Computed values

Formula & System & Functional & Remark & Mean bond length in cation layer 1 (counted from the surface, mean of both faces) [Å] & Mean bond length in cation layer 2 (counted from the surface, mean of both faces) [Å] & Mean bond length in cation layer 3 (counted from the surface, mean of both faces) [Å] & Mean bond length in cation layer 4 (counted from the surface, mean of both faces) [Å] \\
\hline
freestanding Hf$_{0.5}$Zr$_{0.5}$O$_{2}$ membrane with (100) faces and 8 cation layers, derived from the tetragonal P42/nmc polymorph & hkl relative to a 3.6 Å × 3.6 Å × 5.2 Å cell, alternating Hf and Zr cation planes, each surface covered with 1 H$_{2}$O per 37 Å² cell & r²SCAN+rVV10 & not checked against measurements; it may have no barrier to the lower form; only metastable & 2.089 & 2.163 & 2.140 & 2.150 \\
freestanding ZrO$_{2}$ membrane with (100) faces and 8 cation layers, derived from the tetragonal P42/nmc polymorph & indices for (a, b, c) = (3.6, 3.6, 5.2) Å, 1 NH$_{3}$(ads) per 37 Å² on each side & r²SCAN+rVV10 & not checked against measurements; it may have no barrier to the lower form; only metastable & 2.106 & 2.167 & 2.142 & 2.152 \\